V2Si3Ge in Amm2 by DFT-PBEsol → D(E) averaged from about 0.2 eV below to about 0.2 eV above E_F 0.418 states/eV per atom